Calculated properties

[rev-vdW-DF2] sublimation Cu2(C14H25N2O)2(s) → Cu2(C14H25N2O)2(g) (C14H25N2O has SMILES COC(=NC1CCCCC1)[N-]C1CCCCC1), molecular crystal, space group P21/c, 2 formula units per primitive cell (remark: this method missed its lab check on differences between like compounds; probably too high, as the crystal has no thermal expansion or disorder; a very soft mode may overstate the entropy and pressure): sublimation entropy ΔS_sub at 298 K and 1 bar = 336 J/(mol K)
[rev-vdW-DF2] solid Cu(C14H28N3OS)2 (C14H28N3OS has SMILES CC(C)N(C(=O)N=C([S-])N(C(C)C)C(C)C)C(C)C), molecular crystal, space group P-1, 1 formula unit per primitive cell (remark: this method missed its lab check on differences between like compounds; probably too high, as the crystal has no thermal expansion or disorder; a very soft mode may overstate the entropy and pressure): sublimation entropy ΔS_sub at 298 K and 1 bar = 336 J/(mol K)